Within WC, B8 aluminium phosphide is found to have a volume of 16.0 Å^3/atom. monoclinic Re$_{2}$S$_{3}$Se (space group Cm, #8) was studied in vdW-DF-cx, where its volume equals 18.1 Å^3/atom.